Computed values

Formula, Symmetry, Case, Functional, Workfunction [eV]
Mn3CoAs3, Pnma, (110) surface, r2SCAN, 4.35
(100)-oriented AcGe2Ru2 surface, Fddd, -, r2SCAN, 3.85
(011)-oriented AlFe2RuSc2 surface, Cmcm, -, r2SCAN, 3.48
(101)-oriented Rh2SiY2 surface, C2/c, -, r2SCAN, 3.57
(10-10)-oriented C5TiW4 surface, P6_3/mmc, -, r2SCAN, 4.90
(0001)-oriented Ag4Al3Cd2 surface, R3m, -, PBEsol, 4.37
ReCoB, Pnma, "(112) surface, no spin", r2SCAN, 5.07
(211)-oriented AsRu surface, Pm-3m, -, r2SCAN, 4.60
(31-2)-oriented Fe5MnSi4 surface, C2/m, -, r2SCAN, 4.66
(010)-oriented PdY surface, Cmcm, -, r2SCAN, 3.00
(100)-oriented CaLaN surface, F-43m, -, r2SCAN+rVV10, 2.60
omeiite (OsAs2), Pnnm, (101) surface, r2SCAN, 4.97